- tetragonal BaTiO₃ [P4mm], Mg_Ti defect, 12.5% Mg: DFT (PBEsol) (remark: doubtful: the moment doesn't fit the electron count, so bands are partly filled on this k-mesh) net spin moment of the cell 0.892 μB, largest spin moment on one atom 0.035 μB
- InAlBP₃ (100) [Pmn2₁], 11.1 Å film: DFT (PBEsol) ionization potential 5.31 eV